When RhSi (Pnma) (0.2 at.% excess Si) is calculated with RPBE + transition-state theory with r²SCAN vibrations (remark: the same calculation in r2SCAN missed its lab check on diffusion in compounds; a lower path may exist), the Arrhenius activation energy of the b-axis net-transport diffusion coefficient (not the tracer one) of Rh at 300 °C is 2.54 eV, the log10 of the mass-transport (non-tracer) diffusion coefficient of Rh along the b axis in cm²/s at 100 °C is -38.7, the log10 of the mass-transport (non-tracer) diffusion coefficient of Rh along the b axis in cm²/s at 300 °C is -26.8 and the log10 of the mass-transport (non-tracer) diffusion coefficient of Rh along the b axis in cm²/s at 400 °C is -23.5.